Within r²SCAN+rVV10, SnTiO$_3$ (#11) ((010) in-plane biaxial strain of +2.4%) is found to have a volume of 14.6 Å³/atom.